r2SCAN gives gallium aluminum phosphide (GaAl2P3) (Cc, no. 9) a r2SCAN-calculated ε_inf of 7.96.
r2SCAN predicts that ferroelectric orthorhombic zirconium(IV) oxide has a r2SCAN-calculated ε_inf of 5.04. Experimentally, ZrO2 (phase not stated) has an electronic permittivity of 4.8 (refractive index squared).
r2SCAN gives barium indium telluride (BaIn2Te4) (Cccm, no. 66) a r2SCAN-calculated ε_inf of 7.47.
r2SCAN predicts that InGa3O6 (Cm) has a r2SCAN-calculated ε_inf of 3.86.
r2SCAN gives Ba3Te2O9 (R-3c, no. 167) a r2SCAN-calculated ε_inf of 3.63.
r2SCAN predicts that W2Ag3Na3O6F6 (R-3, no. 148) has a r2SCAN-calculated ε_inf of 3.32.
r2SCAN gives Li4Ge3SiO10 (P1) a r2SCAN-calculated ε_inf of 2.61.
r2SCAN predicts that Ca3PbSe4 (R-3m) has a r2SCAN-calculated ε_inf of 6.32.